Computed values

| Compound | Symmetry | Theory | Remark | Volume [Å³ per atom] |
|---|---|---|---|---|
| InSb₂AlAs₄ | I4̄, no. 82 | r2SCAN | - | 30 |
| Ag₄In₄Te₇Se | P1, no. 1 | MACE-MPA-0 (machine-learned potential) | - | 34 |
| W₇Ni₆ | R3̄m, no. 166 | PBEsol | - | 13 |
| Pd10ZnCuBi2 | I4/mmm | PBEsol | - | 17 |
| CsRb₃Hg₄ | P1, no. 1 | r2SCAN | - | 44 |
| Ta₂WS₅Se | Cm, no. 8 | r2SCAN+rVV10 | - | 19 |
| Zr6MnInBi | P-6 | PET-OMat-S (machine-learned potential) | - | 22 |
| Zr₂Fe₈SiGe₃ | Amm2, no. 38 | HSE06 | doubtful | 15 |